V6NiSi [#115], (2,2) superlattice by LDA (remark: doubtful: it includes the strain energy of another functional's geometry) -> formation energy -0.35 eV per atom